Simulation summary

Compound  Case  Functional  Remark  Result
a free-standing (010) film of 6 cation layers cut from antipolar orthorhombic (Pbca) Hf0.5Zr0.5O2  indexed on a 10.0 × 5.2 × 5.1 Å cell, Hf and Zr in alternate planes, with 2 × (O replaced by 2 F) on each face per 51 Å² cell  r2SCAN+rVV10  not checked against measurements; the bare film is only metastable  E(products) − E(reactants) per O replaced by 2 F when the clean slab reacts with HF and liberates H2O -3.135 eV; Δ(E_vac − E_VBM) relative to the bare film (bulk VBM, mean of the two faces) -0.33 eV
a free-standing (010) film of 6 cation layers cut from polar orthorhombic (Pca21) ZrO2  polar axis c, with 1 × (O replaced by 2 F) on each face per 27 Å² cell  r2SCAN on r2SCAN+rVV10 geometries  not checked against measurements; the bare film is only metastable  E(products) − E(reactants) per O replaced by 2 F when the clean slab reacts with HF and liberates H2O -2.604 eV